DFT results

YNiSi3 (Cmmm), r2SCAN structure, axes a < c < b by PBEsol + Boltzmann transport with a constant mean free path (remark: not checked against measurements) => Δρ_⊥/ρ_0 (orbital, averaged over three axes, Bλ = 100 T·nm) 2.3 %, Δρ_⊥/ρ_0 (orbital, averaged over three axes, Bλ = 1000 T·nm) 57 %, longitudinal orbital MR (three-axis average, field × mean free path = 100 T nm) 0.96 %, longitudinal orbital MR (three-axis average, field × mean free path = 1000 T nm) 19 %
cubic ZrCu2Zn (Fm-3m, cubic), r2SCAN structure by PBEsol + Boltzmann transport with a constant mean free path (remark: not checked against measurements) => Δρ_⊥/ρ_0 (orbital, averaged over three axes, Bλ = 100 T·nm) 1.0 %, Δρ_⊥/ρ_0 (orbital, averaged over three axes, Bλ = 1000 T·nm) 47 %, longitudinal orbital MR (three-axis average, field × mean free path = 100 T nm) 0.27 %, longitudinal orbital MR (three-axis average, field × mean free path = 1000 T nm) 6.2 %
hexagonal TiAs (P63/mmc, hexagonal), r2SCAN structure by r2SCAN + Boltzmann transport with a constant mean free path (remark: not checked against measurements) => Δρ_⊥/ρ_0 (orbital, averaged over three axes, Bλ = 100 T·nm) 2.7 %, Δρ_⊥/ρ_0 (orbital, averaged over three axes, Bλ = 1000 T·nm) 62 %, longitudinal orbital MR (three-axis average, field × mean free path = 100 T nm) 1.5 %, longitudinal orbital MR (three-axis average, field × mean free path = 1000 T nm) 21 %
rhombohedral BaCu2Ga (R-3m, rhombohedral), r2SCAN structure by PBEsol + Boltzmann transport with a constant mean free path (remark: not checked against measurements) => Δρ_⊥/ρ_0 (orbital, averaged over three axes, Bλ = 100 T·nm) 1.9 %, Δρ_⊥/ρ_0 (orbital, averaged over three axes, Bλ = 1000 T·nm) 38 %, longitudinal orbital MR (three-axis average, field × mean free path = 100 T nm) 0.72 %, longitudinal orbital MR (three-axis average, field × mean free path = 1000 T nm) 13 %